According to r²SCAN with semicore states, an O atom (bonded to 2 In and 1 Ga at 1.86 to 2.14 Å) in a-InGaZnO$_4$ (cooling rate 270 K/ps) (defect-free, quenched sample 7) (remark: such values missed their lab check; a learned potential made the glass) has a ¹⁷O NMR quadrupolar coupling parameter C_Q of 5.17 MHz.